Calculated properties

formula; symmetry; case; method; remark; result
transition state in the aqueous cleavage of the Ge-Si bond of GeH(GeH3)(SiH3)-SiH3 (a cluster model of SiGe) by HF2⁻; -; "3 further explicit waters, etchant at 1 mol/L, direct path with no adduct; at this point: Si-F forms, Ge-F forms, Ge-Si breaks and H transfer"; B3LYP-D4/C-PCM; -; "internuclear distance of the scissile Ge–Si bond to the leaving group 3.373 Å; imaginary frequency magnitude 495 1/cm; Ge···F distance for the bond being formed 1.897 Å; attack angle relative to the bond to the leaving group 160 °"
isolated system of one neutral carbon atom and one neutral sodium atom; -; most stable electronic state found within the spin-unrestricted approach; scalar-relativistic r2SCAN; -; "expectation value of the S² operator with the atoms 0.07 Å apart 0.76; expectation value of the S² operator with the atoms 0.1 Å apart 0.76; expectation value of the S² operator with the atoms 0.125 Å apart 0.76; expectation value of the S² operator with the atoms 0.15 Å apart 0.77; expectation value of the S² operator with the atoms 0.2 Å apart 0.78; expectation value of the S² operator with the atoms 0.25 Å apart 3.76"
amorphous Na2Si2O5; -; reaction Si-O + H2O → Si-OH + H-O of one molecule with one Si-O bond, at one 1.57 Å bond picked for a low transition state, with the attacked Si bonded to 4 O, and the leaving O to 1 Si and 3 Na at angles of 119°, 119° and 120° to the bond, with the molecule beside it, before it reacts; r2SCAN+rVV10; "a learned potential made the glass; other bonds change too"; "Bader charge on the attacked Si atom 3.23 e; Bader charge on the leaving O atom -1.61 e; Bader charge on the O atom of the molecule -1.34 e; Bader charge q(H) of the transferred atom 0.62 e"
isolated system of one neutral argon atom and one neutral strontium atom; -; lowest state found, referenced to the free atoms; scalar-relativistic CCSD(T); not checked against measurements; "interaction energy ΔE_int at 1.6 Å 18.93 eV; interaction energy ΔE_int at 1.8 Å 9.799 eV; interaction energy ΔE_int at 2 Å 5.002 eV; interaction energy ΔE_int at 2.2 Å 2.562 eV; interaction energy ΔE_int at 2.4 Å 1.356 eV; interaction energy ΔE_int at 2.6 Å 0.766 eV"
an extra C atom in amorphous Ta4N5; -; in one cell, at the highest saddle of the easiest endless path, with nearby atoms N 1.44, Ta 2.03, Ta 2.16, Ta 2.26, Ta 2.44 Å away, without zero-point energy; r2SCAN; "not checked against measurements; for H in metallic glasses such barriers are mostly above the measured ones; a learned potential made the glass"; activation energy of permeation (per atom, from diamond) 3.15 eV
Ga–P bond cleavage in Ga(OH)2(H2O)-PH2 (a cluster model of GaP) by OH⁻ in aqueous solution; -; 6 extra explicit H2O, [etchant] = 1 M, hydrolysis pathway; ωB97M-V/SMD//B3LYP-D4; "this method missed its lab check; includes the metal's uptake of water; the metal may hold too few waters"; "reactant-complex free energy at 25 °C, referenced to the free reactants -57.0 kJ/mol; Gibbs energy of the first transition state relative to the separated reactants (Ga-P breaks, 25 °C) 26.7 kJ/mol; Gibbs energy of the intermediate relative to the separated reactants (with the bond broken and no new group other than water on the metal, 25 °C) 18.6 kJ/mol; Gibbs energy ΔG of the post-reactive complex relative to the reactants at infinite separation (25 °C) -65.3 kJ/mol"
gas-phase reaction SeH(hmds) → Se + SiMe3(NHSiMe3); -; hmds: bis(trimethylsilyl)amido; transition-state theory on PBE0-D3(BJ); "not checked against measurements; the products need a change of spin"; "log10 of the high-pressure-limit unimolecular rate constant k∞ in s⁻¹ at 200 °C -2.3; log10 of the high-pressure-limit unimolecular rate constant k∞ in s⁻¹ at 300 °C 0.4; log10 of the high-pressure-limit unimolecular rate constant k∞ in s⁻¹ at 400 °C 2.2"
non-crystalline In–Ga–Zn oxide with [In]:[Ga]:[Zn] = 1:1:4; -; Zn atom (bonded to 5 O at 1.98 to 2.25 Å), quenched, defect-free, sample ID 4; HSE06 on r2SCAN geometries; "such values missed their lab check; a learned potential made the glass"; C_Q (e²qQ/h) of ⁶⁷Zn 29.9 MHz
a 6-atom Rh cluster on monolayer 1T-SnS2; -; unreacted with the surface; r2SCAN+rVV10; "this method missed its lab check; a larger cell may hold a lower, longer shape; rests on an intact structure that is metastable against reacting with the surface; the flat form isn't level"; energy of the heaped or upright form less the flat-lying form -0.77 eV
θ-TaN(0001) with a full layer of NH in the next N sites and adsorbed BF3; -; undissociated, 1.12 molecules/nm²; vdW-DF2; "not checked against measurements; an idealized termination; a bond of the surface opens"; binding energy to the surface (negative if bound) -0.39 eV
chlorine substituting for oxygen in amorphous InGaZnO4 with a low density of 5.24 g/cm³; -; at an O site with original Ga–O bonds of 1.86 and 1.90 Å and Zn–O bonds of 2.03 and 2.27 Å; HISS; "a learned potential made the glass; not checked against measurements; one site in one model"; "reaction energy ΔE for V_O (charge 0) + ½Cl2 → filled site (charge +1) with E_F at the conduction band minimum (negative if favourable) -2.06 eV; reaction energy ΔE for V_O (charge +2) + ½Cl2 → filled site (charge +1) with E_F at the conduction band minimum (negative if favourable) -2.11 eV"
F* on W(110); -; -; detailed balance with unit sticking on r2SCAN+rVV10//rev-vdW-DF2; the same calculation in rev-vdW-DF2 missed its lab check on binding energies; "log₁₀ of the desorption rate coefficient in s⁻¹ at 200 °C -38.3; log₁₀ of the desorption rate coefficient in s⁻¹ at 300 °C -29.1; log₁₀ of the desorption rate coefficient in s⁻¹ at 400 °C -22.7"
a single Ni adatom on monolayer 1T-HfS2; -; -; transition-state theory on r2SCAN+rVV10; this method missed its lab check on barriers; "single-path hopping rate in the most favorable direction at 25 °C 4.1e-05 s⁻¹; single-path hopping rate in the most favorable direction at 100 °C 0.11 s⁻¹; single-path hopping rate in the most favorable direction at 250 °C 850 s⁻¹; single-path hopping rate in the most favorable direction at 400 °C 120000 s⁻¹"
Al3 N4 Y1; Cm, #8; O on the N site, ordered alloy, 2a site coordinated by 2 Al and 2 Y at an average distance of 1.99 Å; r2SCAN; a lower state may be missing; number of unpaired electrons in the +1 charge state 0.0
OH-terminated amorphous TiO2 (4.1 OH nm⁻²); -; "tetrakis(dimethylamido)hafnium adsorbed on a full inhibitor layer of acetic acid (bound by AcOH + OH* → C2H3O2* + H2O; 4.1 per nm²), less one molecule per cell,, 1.46 nm² supercell"; transition-state theory on optB88-vdW//r2SCAN+rVV10; "not checked against measurements; one patch of a glass that a learned potential made; with estimated vibrations"; "log10 k_des (k_des in s⁻¹) for desorption of the intact molecule at 150 °C 9.4; log10 k_des (k_des in s⁻¹) for desorption of the intact molecule at 250 °C 12.0"
a free-standing (100) film of 6 cation layers cut from non-polar orthorhombic (Pbcn) ZrO2; -; indexed on a 5.0 × 5.6 × 5.2 Å cell, at +1.5% biaxial strain, bare; HSE06 on r2SCAN+rVV10 geometries; "not checked against measurements; the Pbcn crystal isn't quite a minimum; the k-mesh can miss a band edge"; EA (bulk band edge, mean of both faces) 2.41 eV
the gas-phase dissociative electron attachment e⁻ + GeH3(iBu) → GeH3 + iBu⁻; -; -; CCSD(T)//ωB97X-D3(BJ); not checked against measurements; thermochemical threshold E_th(0 K) 3.14 eV
wurtzite AlN; P63mc; C on N's site next to Ge on Al's site, in its lowest form at each charge; HSE06; not checked against measurements; "lowest principal elastic dipole moment at charge -2 and E_F = E_v (positive sign: defect expands the lattice) 8.2 eV; second-largest principal value of the elastic dipole tensor P_ij at q = -2 with the Fermi level at the valence band edge (positive sign for expansion) 20.9 eV; largest principal value of the elastic dipole tensor in charge state -2 with the Fermi level at the VBM (positive for lattice expansion) 21.4 eV"
free-standing Hf0.5Zr0.5O2 slab (parent phase: antipolar orthorhombic Pbca, orientation: (010), cation layers: 6); -; 10.0 x 5.2 x 5.1 Å reference cell for hkl, interleaved Hf and Zr planes, uncovered surfaces; r2SCAN on r2SCAN+rVV10 geometries; not checked against measurements; "surface energy γ (mean of both faces) 1.8 J/m²; ΔE vs. bulk monoclinic (P21/c) 522.8 meV per cation; parent bulk phase energy with the monoclinic (P21/c) bulk set to zero 40.9 meV per cation; abs. face-to-face vacuum-level offset 0.90 eV"
α-quartz SiO2; P3221; Ga on Si's site next to S on O's site, charge +1, atom: S with 1 O at 1.65 Å, 1 Si at 2.25 Å and 1 Ga at 2.34 Å, part of the defect; PBEsol ΔSCF on r2SCAN geometries; such values missed their lab check, which had only other elements; ΔE_B(S 2p) relative to S_O (q = 0) 3.68 eV
fcc Ir(110) slab with a clean, flat surface; -; smallest surface unit cell; r2SCAN; -; top-layer relaxation (negative inward) -13.3 %
clean Si(001)-2×1; -; band of the wag of SiH2 bonded to two Si (one mode per cell) at the reacting site after the step SiH2(g) → SiH2* (at the two atoms of one dimer (bare Si and bare Si)), 2.4 nm² cell; PBEsol; "not checked against measurements; the product may have lower forms; rough, from few k-points"; absolute IR intensity A per cell (E ∥ surface, both directions summed) 16 km/mol
osmium monosilicide (OsSi); Pm-3m, #221; vacant Si site; RPBE; the same calculation in r2SCAN missed its lab check on diffusion in compounds; effective formation energy at 300 °C and exact stoichiometry 0.97 eV
PCl3 adsorbed on hydroxylated α-Al2O3(0001), with 15.3 bridging OH per nm²; -; coverage 0.73 per nm², reacted: split into PCl2 (on O) and HCl (with H from the surface, unbound), 1 P-Cl bond opened; RPBE-D3//r2SCAN+rVV10; "not checked against measurements; other products may be lower"; E_ads for reactive adsorption from the gas phase (negative if exothermic) -0.99 eV
GaH(NH2)2 → Ga(NH2)2 + H (gas phase); -; -; ωB97M-V//ωB97X-D3(BJ); not checked against measurements; BDE at 0 K 3.56 eV
gas-phase dissociative ionization e⁻ + ZnEt2(NCMe) → ZnEt(NCMe) + C2H5⁺ + 2 e⁻; -; NCMe: acetonitrile; r2SCAN-D4//ωB97X-D3(BJ); not checked against measurements; thermochemical threshold E_th(0 K) 10.77 eV
gas-phase dissociative ionization e⁻ + Ir(OMe) → Ir + OCH3⁺ (rearranged) + 2 e⁻; -; -; B2GP-PLYP-D3(BJ)//ωB97X-D3(BJ); not checked against measurements; thermochemical threshold E_th(0 K) 10.03 eV
the reaction Pt(acac)2* → Pt(CH3C(O)CHC(CH2)O)(acac)* + H* on Si-terminated PtSi(011) (axes b < a < c); -; acac: acetylacetonate; optB88-vdW//rev-vdW-DF2; this method puts whole depositions too far uphill; reaction energy E_rxn, non-interacting separate adsorbates -2.63 eV
Ga1 Pt3; P4/mbm, #127; r²SCAN geometry; LAK + Boltzmann transport with a constant mean free path; not checked against measurements; "orbital contribution to the transverse MR ratio (3-axis avg., B·λ = 100 T·nm) 2.3 %; orbital contribution to the transverse MR ratio (3-axis avg., B·λ = 1000 T·nm) 54 %; longitudinal orbital magnetoresistance Δρ/ρ at Bℓ = 100 T nm, averaged over three axes 1.2 %; longitudinal orbital magnetoresistance Δρ/ρ at Bℓ = 1000 T nm, averaged over three axes 22 %"
gaseous MoCp(CO)⁻; -; quintet, anion of: carbonyl(cyclopentadienyl)molybdenum; r2SCAN-D4//ωB97X-D3(BJ); "the singlet is spin-contaminated, so the true gap may differ much; a ground state's spin is unsure"; E_el(S = 0) − E_el(S = 2) 0.13 eV
vitreous ZrSiO4; -; reaction Si-O + H2O → Si-OH + H-O of one molecule with one Si-O bond, at a representative 1.67 Å Si–O bond, with the attacked Si coordinated by 4 O, and the leaving O by 1 Si and 2 Zr at 126° and 129° to that bond; transition-state theory on r2SCAN+rVV10; "not checked against measurements; a learned potential made the glass; other bonds change too; may be several orders of magnitude too high; the search is unsure in glasses with a metal; includes the molecule's move from another atom, where it may react more easily; the attacked bond doesn't fully break; no tunnelling or back reaction"; log₁₀ of the elementary-step rate constant in s⁻¹ once the molecule has reached the bond, at 25 °C -23.5
aqueous [TiO(C2H3O2)(H2O)4]⁺; -; "distorted pentagonal bipyramidal, singlet, ligand bound by 2 carboxyl O; ligand, in any protonation state: acetate"; B3LYP-D4/C-PCM with no outer waters; -; maximum harmonic vibrational wavenumber 3839 1/cm